DFT results

According to r2SCAN+rVV10, the reaction Ru(PhEt)* + H2 → Ru(PhEt)(H2) (which leaves the surface, with the co-reactant's H-H bond parted) on amorphous Si3N4 with 4.3 NH2 and 4.3 NH per nm², carrying the product of Ru(PhEt)(Et-chd) → Ru(PhEt)* + Et-chd (A = 1.16 nm² per cell) (remark: its edge-sharing tetrahedra may be unusually reactive; one patch of a glass that a learned potential made; the precursor's own reaction is doubtful; the reference surface relaxed to a lower form; the slab has a lower form; the surface rearranged as it relaxed) has a d_Ru-H (new bond, product state) of 1.55 Å.
At the r2SCAN+rVV10 level, the reaction Ru(acac)2* + H2 → RuH(acac)* + Hacac on amorphous MoO3 with 4.1 OH per nm² (a model of molybdenum's native oxide), carrying the product of O-H* + Ru(acac)3 → O-Ru(acac)2* + Hacac (A = 1.46 nm² per cell) (remark: one patch of a glass that a learned potential made; the precursor's own reaction is doubtful) shows a d_Ru-H (new bond, product state) of 1.59 Å.
At the r2SCAN+rVV10 level, the reaction Ru(C5H5)Et(CO)* + H2 → RuH(C5H5)(CO)* + C2H6 on AlN(0001), with NH2 on three in four of the top Al atoms and NH3 on the rest, carrying the product of RuCpEt(CO)2 → Ru(C5H5)Et(CO)* + CO (1.00 nm² cell) (remark: the polar slab has an unscreened field; the precursor's own reaction is doubtful) shows a d_Ru-H (new bond, product state) of 1.60 Å.
At the r2SCAN+rVV10 level, the reaction Ru(EtCp)* + H2 → RuH* + EtCpH on Cu2O(100) with 5.6 bridging OH per nm² (a model of copper's native oxide), carrying the product of O-H* + Ru(EtCp)(dmpd) → O-Ru(EtCp)* + Hdmpd (1.43 nm² cell) (remark: the precursor's own reaction is doubtful) shows a d_Ru-H (new bond, product state) of 1.61 Å.